Computed values

r2SCAN predicts that PdNiGe2 [Pmn21] (+0.75% biaxial strain in the (001) plane) has a maximum distance from Pd to its first-shell neighbors of 2.927 Å and an out-of-plane strain ε_⊥ for the (001) orientation of -0.840 %. r²SCAN+D3(BJ) predicts that trigonal Ag2ZnSiH8 [P3m1] has a unit cell dimension a of 4.647 Å, a unit-cell edge length c of 8.710 Å, a ρ of 3.235 g cm⁻³ and an average distance from each atom to its closest neighbor of 1.598 Å. PBE gives TlGaBi2 [P4/mmm] (+0.8% uniaxial strain along [100]) an atomic volume of 29.7 A^3/atom. r2SCAN predicts that tetragonal Ti2CuAl [P4/mmm] (shear strain of +5.4% between the [001] and [110] directions) has an electronic density of states near the Fermi level (within about 0.2 eV) of 0.933 states/eV per atom, a strain-induced change in total energy of 13.88 meV atom⁻¹ and a stress in shear of 5.340 GPa. PBEsol predicts that fluorite ZrO2 (under 4 GPa pressure) (remark: without LO-TO splitting) has a highest optical phonon frequency at Γ of 579 cm⁻¹. Measurements on ZrO2 (monoclinic, P21/c) at ambient pressure find a highest zone-centre phonon of 757 cm⁻¹ (highest Raman-active mode, Raman spectroscopy). PBE predicts that tetragonal ordered Hf0.5Zr0.5N [P4/mmm] has a θ_D^el of 550.2 K. PBE+D3(BJ) predicts that hexagonal ordered AlSe0.5S0.5 [P-6m2] (P-6m2-type order, 33% pairs of dissimilar atoms) has a calculated bandgap energy of 1.28 eV. LDA gives tetragonal ordered Cd0.5Zn0.5Se [I-42d] a Voigt–Reuss–Hill shear modulus of 21.19 GPa, a polycrystalline Young's modulus (Hill) of 57.12 GPa, an elastic stiffness c11 of 81.39 GPa, an elastic stiffness c12 of 54.72 GPa and an elastic stiffness c13 of 53.44 GPa. optB88-vdW predicts that InTeI [P21/c] has an electron effective mass of 1.35 m0. MACE-MPA-0 (machine-learned potential) gives tetragonal BiScO3 [P4mm] a structural energy difference relative to the R3c form of 89.20 meV atom⁻¹. PBEsol predicts that a 2D sheet of TiMoSe3Te (using the WMoSe3Te cell parameters) (remark: doubtful) has a work function φ of 5.44 eV. PW91 gives Ti4AlCN4 [R3m] a calculated bandgap energy of 0.00 eV.